First-principles data

Calculations on the gas-phase reaction cyclo[C(CH3)CH2CH2CH2CH] → cyclo[C(CH3)CH2CH2CHCH] + H with RPBE//PBE0-D3(BJ) (remark: not checked against measurements) yield a molar reaction enthalpy at 298 K of 316.5 kJ/mol.
With dielectric-dependent range-separated hybrid r2SCAN, we obtain for WSi2N4 (monolayer, freestanding) with Si in place of one inner N atom a charge state with the lowest formation energy at midgap EF of -1 e, a most positive thermodynamically stable charge of 0.00 e and a most negative stable charge state of -1 e.